Calculated properties

Formula, Space group, Functional, Remark, Minimum first-shell coordination distance d_min of Au [Å], Distance from gold to the furthest atom in its first coordination sphere [Å]
AuCu3Sn4, P2/m, PBE, -, 2.611, 2.863
AuBiO8Te2, No. 3, PBEsol, doubtful: the cell's symmetry or starting geometry may have kept it from a lower structure, 2.061, 2.061